First-principles data

Y6LuScO2 (Fm-3m, no. 225) | SevenNet-l3i5 (machine-learned potential) | shear modulus (Hill average): 29.07 GPa | Young's modulus (Hill average): 77.17 GPa | energy of mixing from Y3ScO and Y3LuO in the Pm-3m structure: -0.194 meV/atom | Poisson's ratio (Hill average): 0.327 | longitudinal speed of sound in a polycrystal: 4.454 km/s | transverse speed of sound in a polycrystal: 2.256 km/s
Ag2RhCu (P4mm) | PET-OMat-S (machine-learned potential) | shear modulus (Hill average): 40.93 GPa | Young's modulus (Hill average): 110.8 GPa | elastic constant C11: 181.0 GPa | elastic constant C12: 90.12 GPa | elastic constant C13: 111.5 GPa | elastic constant C33: 146.0 GPa